Computed values

When holes in Ag2 Ga1 In1 Se2 Te2 (C2, No. 5) is calculated with HSE06+SOC, the Seebeck coefficient at 900 K (doping 1e+18 per cm³) is 635 μV/K, the Seebeck coefficient at 900 K (doping 1e+19 per cm³) is 452 μV/K, the Seebeck coefficient at 900 K (doping 1e+20 per cm³) is 262 μV/K and the Seebeck coefficient at 900 K (doping 1e+21 per cm³) is 109 μV/K.
When holes in Cu2 Ge1 Hg1 S2 Te2 (Fmm2, No. 42) is calculated with r²SCAN+SOC (remark: The undoped crystal's own electrons and holes change the coefficient by 10 μV/K or more up to 10²⁰ per cm³ at 300 K, up to 10²⁰ at 600 K and up to 10²¹ at 900 K, and the second set's often at heavier doping and lower temperature too. Those values, of which some even have their sign reversed, hang on the overlap, and on giving electrons and holes the same relaxation time. r2SCAN can close a real gap. HSE06 gives these bands a gap of 0.40 eV), the Seebeck coefficient at 900 K (doping 1e+18 per cm³) is -27 μV/K, the Seebeck coefficient at 900 K (doping 1e+19 per cm³) is -18 μV/K, the Seebeck coefficient at 900 K (doping 1e+20 per cm³) is 67 μV/K and the Seebeck coefficient at 900 K (doping 1e+21 per cm³) is 147 μV/K.
When holes in PtSeS (P3m1) is calculated with HSE06+SOC, the Seebeck coefficient at 900 K (doping 1e+18 per cm³) is -99 μV/K, the Seebeck coefficient at 900 K (doping 1e+19 per cm³) is 258 μV/K, the Seebeck coefficient at 900 K (doping 1e+20 per cm³) is 248 μV/K and the Seebeck coefficient at 900 K (doping 1e+21 per cm³) is 100 μV/K.
When holes in La1 O6 Sb1 Sn1 (P312, No. 149) is calculated with r²SCAN+SOC, the Seebeck coefficient at 900 K (doping 1e+18 per cm³) is 867 μV/K, the Seebeck coefficient at 900 K (doping 1e+19 per cm³) is 669 μV/K, the Seebeck coefficient at 900 K (doping 1e+20 per cm³) is 471 μV/K and the Seebeck coefficient at 900 K (doping 1e+21 per cm³) is 272 μV/K.
We ran r²SCAN+SOC on electron carriers in Ba2 Br1 N1 (R-3m, No. 166) (remark: The undoped crystal's own electrons and holes change the coefficient by 10 μV/K or more up to 10¹⁸ per cm³ at 900 K, and the second set's often at heavier doping and lower temperature too. Those values hang on the gap, and on giving electrons and holes the same relaxation time. r2SCAN usually makes a gap too narrow. HSE06 gives these bands a gap of 1.90 eV) and found that its Seebeck coefficient at 900 K (doping 1e+18 per cm³) is -662 μV/K, its Seebeck coefficient at 900 K (doping 1e+19 per cm³) is -478 μV/K, its Seebeck coefficient at 900 K (doping 1e+20 per cm³) is -283 μV/K and its Seebeck coefficient at 900 K (doping 1e+21 per cm³) is -112 μV/K.
When electron carriers in In6 S7 (P21/m, No. 11) is calculated with r²SCAN+SOC (remark: The undoped crystal's own electrons and holes change the coefficient by 10 μV/K or more up to 10¹⁸ per cm³ at 600 K and up to 10¹⁹ at 900 K, and the second set's often at heavier doping and lower temperature too. Those values hang on the gap, and on giving electrons and holes the same relaxation time. r2SCAN usually makes a gap too narrow. HSE06 gives these bands a gap of 0.81 eV), the Seebeck coefficient at 900 K (doping 1e+18 per cm³) is -130 μV/K, the Seebeck coefficient at 900 K (doping 1e+19 per cm³) is -336 μV/K, the Seebeck coefficient at 900 K (doping 1e+20 per cm³) is -230 μV/K and the Seebeck coefficient at 900 K (doping 1e+21 per cm³) is -78 μV/K.
We ran r²SCAN+SOC on electron carriers in Ag3 P1 Te4 (Pmn21, No. 31) (remark: The undoped crystal's own electrons and holes change the coefficient by 10 μV/K or more up to 10¹⁸ per cm³ at 300 K, up to 10¹⁹ at 600 K and up to 10²⁰ at 900 K, and the second set's often at heavier doping and lower temperature too. Those values, of which some even have their sign reversed, hang on the gap, and on giving electrons and holes the same relaxation time. r2SCAN usually makes a gap too narrow. HSE06 gives these bands a gap of 0.52 eV) and found that its Seebeck coefficient at 900 K (doping 1e+18 per cm³) is 1 μV/K, its Seebeck coefficient at 900 K (doping 1e+19 per cm³) is -36 μV/K, its Seebeck coefficient at 900 K (doping 1e+20 per cm³) is -196 μV/K and its Seebeck coefficient at 900 K (doping 1e+21 per cm³) is -99 μV/K.
When electron carriers in Cu2 O1 (Cmcm, No. 63) is calculated with r²SCAN+SOC (remark: The undoped crystal's own electrons and holes change the coefficient by 10 μV/K or more up to 10¹⁸ per cm³ at 600 K and up to 10¹⁹ at 900 K, and the second set's often at heavier doping and lower temperature too. Those values hang on the gap, and on giving electrons and holes the same relaxation time. r2SCAN usually makes a gap too narrow. HSE06 gives these bands a gap of 1.89 eV), the Seebeck coefficient at 900 K (doping 1e+18 per cm³) is -112 μV/K, the Seebeck coefficient at 900 K (doping 1e+19 per cm³) is -324 μV/K, the Seebeck coefficient at 900 K (doping 1e+20 per cm³) is -275 μV/K and the Seebeck coefficient at 900 K (doping 1e+21 per cm³) is -99 μV/K.
We ran r²SCAN+SOC on holes in O11 Sr1 Ta4 (P6322, No. 182) and found that its Seebeck coefficient at 900 K (doping 1e+18 per cm³) is 811 μV/K, its Seebeck coefficient at 900 K (doping 1e+19 per cm³) is 613 μV/K, its Seebeck coefficient at 900 K (doping 1e+20 per cm³) is 416 μV/K and its Seebeck coefficient at 900 K (doping 1e+21 per cm³) is 226 μV/K.
When electron carriers in Ag2 Ba1 S3 Sn1 Te1 (P1, No. 1) is calculated with HSE06+SOC, the Seebeck coefficient at 900 K (doping 1e+18 per cm³) is -584 μV/K, the Seebeck coefficient at 900 K (doping 1e+19 per cm³) is -390 μV/K, the Seebeck coefficient at 900 K (doping 1e+20 per cm³) is -224 μV/K and the Seebeck coefficient at 900 K (doping 1e+21 per cm³) is -104 μV/K.
When holes in Na5 O10 P3 (C2/c, No. 15) is calculated with HSE06+SOC (remark: The holes are so heavy that they may hop rather than move in bands, which the calculation assumes), the Seebeck coefficient at 900 K (doping 1e+18 per cm³) is 849 μV/K, the Seebeck coefficient at 900 K (doping 1e+19 per cm³) is 650 μV/K, the Seebeck coefficient at 900 K (doping 1e+20 per cm³) is 452 μV/K and the Seebeck coefficient at 900 K (doping 1e+21 per cm³) is 250 μV/K.
When electron carriers in Ca3 S1 Te2 (P-3m1, No. 164) is calculated with HSE06+SOC, the Seebeck coefficient at 900 K (doping 1e+18 per cm³) is -629 μV/K, the Seebeck coefficient at 900 K (doping 1e+19 per cm³) is -432 μV/K, the Seebeck coefficient at 900 K (doping 1e+20 per cm³) is -239 μV/K and the Seebeck coefficient at 900 K (doping 1e+21 per cm³) is -82 μV/K.
When electrons in Ba5As2O2 (Ima2) is calculated with r²SCAN+SOC, the Seebeck coefficient at 900 K (doping 1e+18 per cm³) is -574 μV/K, the Seebeck coefficient at 900 K (doping 1e+19 per cm³) is -380 μV/K, the Seebeck coefficient at 900 K (doping 1e+20 per cm³) is -210 μV/K and the Seebeck coefficient at 900 K (doping 1e+21 per cm³) is -93 μV/K.
When electron carriers in Ba1 S2 Sr1 (R-3m, No. 166) is calculated with HSE06+SOC, the Seebeck coefficient at 900 K (doping 1e+18 per cm³) is -641 μV/K, the Seebeck coefficient at 900 K (doping 1e+19 per cm³) is -443 μV/K, the Seebeck coefficient at 900 K (doping 1e+20 per cm³) is -250 μV/K and the Seebeck coefficient at 900 K (doping 1e+21 per cm³) is -91 μV/K.
When holes in Ca1 Cd1 Sn1 (P-62m, No. 189) is calculated with HSE06+SOC, the Seebeck coefficient at 900 K (doping 1e+18 per cm³) is -87 μV/K, the Seebeck coefficient at 900 K (doping 1e+19 per cm³) is -85 μV/K, the Seebeck coefficient at 900 K (doping 1e+20 per cm³) is -62 μV/K and the Seebeck coefficient at 900 K (doping 1e+21 per cm³) is 54 μV/K.
When holes in As1 Be1 P1 Sn1 (I212121, No. 24) is calculated with r²SCAN+SOC (remark: The undoped crystal's own electrons and holes change the coefficient by 10 μV/K or more up to 10¹⁸ per cm³ at 900 K, and the second set's often at heavier doping and lower temperature too. Those values hang on the gap, and on giving electrons and holes the same relaxation time. r2SCAN usually makes a gap too narrow. HSE06 gives these bands a gap of 1.33 eV), the Seebeck coefficient at 900 K (doping 1e+18 per cm³) is 576 μV/K, the Seebeck coefficient at 900 K (doping 1e+19 per cm³) is 417 μV/K, the Seebeck coefficient at 900 K (doping 1e+20 per cm³) is 239 μV/K and the Seebeck coefficient at 900 K (doping 1e+21 per cm³) is 104 μV/K.
When electron carriers in Ba2 S3 Sr1 (Immm, No. 71) is calculated with HSE06+SOC, the Seebeck coefficient at 900 K (doping 1e+18 per cm³) is -640 μV/K, the Seebeck coefficient at 900 K (doping 1e+19 per cm³) is -442 μV/K, the Seebeck coefficient at 900 K (doping 1e+20 per cm³) is -249 μV/K and the Seebeck coefficient at 900 K (doping 1e+21 per cm³) is -90 μV/K.
We ran HSE06+SOC on holes in Bi1 O6 Sr2 V1 (Cmc21, No. 36) and found that its Seebeck coefficient at 900 K (doping 1e+18 per cm³) is 769 μV/K, its Seebeck coefficient at 900 K (doping 1e+19 per cm³) is 571 μV/K, its Seebeck coefficient at 900 K (doping 1e+20 per cm³) is 372 μV/K and its Seebeck coefficient at 900 K (doping 1e+21 per cm³) is 168 μV/K.
We ran r²SCAN+SOC on holes in Cu1 Ge2 P3 (Cc, No. 9) (remark: The undoped crystal's own electrons and holes change the coefficient by 10 μV/K or more up to 10¹⁸ per cm³ at 300 K, up to 10¹⁹ at 600 K and up to 10²⁰ at 900 K, and the second set's often at heavier doping and lower temperature too. Those values, of which some even have their sign reversed, hang on the gap, and on giving electrons and holes the same relaxation time. r2SCAN usually makes a gap too narrow. HSE06 gives these bands a gap of 0.64 eV) and found that its Seebeck coefficient at 900 K (doping 1e+18 per cm³) is -8 μV/K, its Seebeck coefficient at 900 K (doping 1e+19 per cm³) is 66 μV/K, its Seebeck coefficient at 900 K (doping 1e+20 per cm³) is 206 μV/K and its Seebeck coefficient at 900 K (doping 1e+21 per cm³) is 89 μV/K.
We ran HSE06+SOC on electron carriers in Bi1 In1 S1 (C2/m, No. 12) and found that its Seebeck coefficient at 900 K (doping 1e+18 per cm³) is -66 μV/K, its Seebeck coefficient at 900 K (doping 1e+19 per cm³) is -223 μV/K and its Seebeck coefficient at 900 K (doping 1e+20 per cm³) is -125 μV/K.
We ran HSE06+SOC on holes in InSbSe4 (P2/m) and found that its Seebeck coefficient at 900 K (doping 1e+18 per cm³) is -34 μV/K, its Seebeck coefficient at 900 K (doping 1e+19 per cm³) is -19 μV/K, its Seebeck coefficient at 900 K (doping 1e+20 per cm³) is 112 μV/K and its Seebeck coefficient at 900 K (doping 1e+21 per cm³) is 143 μV/K.
We ran r²SCAN+SOC on holes in BaMoO4 (I41/amd) and found that its Seebeck coefficient at 900 K (doping 1e+18 per cm³) is 886 μV/K, its Seebeck coefficient at 900 K (doping 1e+19 per cm³) is 687 μV/K, its Seebeck coefficient at 900 K (doping 1e+20 per cm³) is 489 μV/K and its Seebeck coefficient at 900 K (doping 1e+21 per cm³) is 290 μV/K.
When electrons in Sr2MgWO6 (I4/m) is calculated with HSE06+SOC, the Seebeck coefficient at 900 K (doping 1e+18 per cm³) is -805 μV/K, the Seebeck coefficient at 900 K (doping 1e+19 per cm³) is -606 μV/K, the Seebeck coefficient at 900 K (doping 1e+20 per cm³) is -408 μV/K and the Seebeck coefficient at 900 K (doping 1e+21 per cm³) is -212 μV/K.
We ran r²SCAN+SOC on holes in SrZn(CO3)2 (R-3) and found that its Seebeck coefficient at 900 K (doping 1e+18 per cm³) is 859 μV/K, its Seebeck coefficient at 900 K (doping 1e+19 per cm³) is 660 μV/K, its Seebeck coefficient at 900 K (doping 1e+20 per cm³) is 462 μV/K and its Seebeck coefficient at 900 K (doping 1e+21 per cm³) is 265 μV/K.